{"formula": "Y2RhZn6 (11-20)", "sg": "P-3m1", "case": "film thickness 5.6 Å", "xc": "LDA", "remark": "doubtful: it includes the strain energy of another functional's geometry", "surface energy γ [J/m²]": 1.79}
{"formula": "CeRuAsO (1 0 0)", "sg": "P4/nmm", "case": "film thickness 6.1 Å", "xc": "MACE-MPA-0 (machine-learned potential)", "surface energy γ [J/m²]": 1.37}
{"formula": "Mn2Fe4Co (11-20)", "sg": "R3m", "case": "film thickness 3.6 Å", "xc": "PET-OMat-S (machine-learned potential)", "surface energy γ [J/m²]": 2.59}
{"formula": "Sc2MnFeCGe2", "sg": "Cm", "case": "(010) surface, 5.5 Å film", "xc": "HSE06", "remark": "doubtful: it includes the strain energy of another functional's geometry", "surface energy γ [J/m²]": 1.71}